B3LYP-D4/C-PCM with no outer waters run on [TeO2(C2H3O2)(OH)3]²⁻ in aqueous solution, octahedral, singlet, ligand bound by 1 carboxyl O; ligand, in any protonation state: acetate finished: bond distance between the tellurium centre and the carboxyl O donor atom = 2.334 Å, Te–oxo bond length = 1.864 Å, minimum Te–OH bond distance = 1.999 Å, max. tellurium–hydroxide bond length r(Te–OH) = 2.027 Å